Computed values

Q: What does r2SCAN+D3(BJ)-ATM give for rocksalt potassium fluoride?
A: The static permittivity is 5.3.
Experimentally, it has a static permittivity of 5.5 (NaCl type, infrared reflectivity oscillator fit).